DFT results

Compound  Space group  Case  Functional  Result
rhombohedral Bi2 La1 Pd2 Sc1  No. 160  temperature: 300, bands: hse06  Boltzmann transport at a constant relaxation time (r²SCAN's bands fitted to HSE06's, with spin-orbit coupling)  Seebeck coefficient without doping at 300 K 64 μV/K
HfTi3O8  P2  -  HSE06  net magnetic moment 0.0 μB/atom
hexachlorobenzene (C₆Cl₆)  -  (201) facet  r²SCAN+rVV10  surface energy 0.1 J/m2
tetragonal Se2 Sn1  No. 122  temperature: 900, bands: hse06, carriers: holes, doping: 19  AMSET without the carriers' screening of phonons (r²SCAN's bands fitted to HSE06's, with spin-orbit coupling)  Seebeck coefficient with 10¹⁹ holes per cm³ at 900 K by AMSET 526 μV/K; peak power factor with holes at 900 K by AMSET 4.0 μW/(cm K²); peak power factor with holes at 900 K by AMSET along the best axis 4.1 μW/(cm K²); ratio of the best axis's peak power factor with holes at 900 K by AMSET to the worst axis's at that doping 1.1; peak figure of merit with holes at 900 K for an assumed lattice 0.31
CdIn2GeN4  I-42m  carriers: holes  HSE06 with spin-orbit coupling where it matters, averaged at 300 K  mean hole mass in HSE06 0.82 mₑ
cubic Os1 Te1 Zr1  No. 216  -  r2SCAN  density 10.73 g/cm³; cohesive energy 5.91 eV/atom
Ag2InBSe4  I-4  -  Meep, on r²SCAN with the gap of HSE06  wire-grid extinction ratio at 248 nm 36.4 dB; wire-grid transmittance at 248 nm 42 %
monoclinic F6 La1 Li3  No. 11  -  r²SCAN+U  density 4.13 g/cm³